Compound & Symmetry & System & Functional & Remark & Principal ¹¹B hyperfine value (smallest in size) [MHz] & Principal ¹¹B hyperfine value (middle in size) [MHz] & Principal ¹¹B hyperfine value (largest in size) [MHz] & Core-polarization part of the isotropic ¹¹B hyperfine coupling [MHz] \\
\hline
beta-Si3N4 & P63/m & B on Si's site next to a vacancy of N, charge -1, spin 1/2, on the N site with 3 Si at a mean 1.73 Å, about Cs symmetry, nucleus: B with 3 N at 1.47 to 1.50 Å, part of the defect, 3.37 Å from the atom with the most spin & HSE06 & this charge is never the stable one; in a test radical the isotropic part was over 25% off the all-electron value & -0.33 & -0.88 & 1.70 & -0.18 \\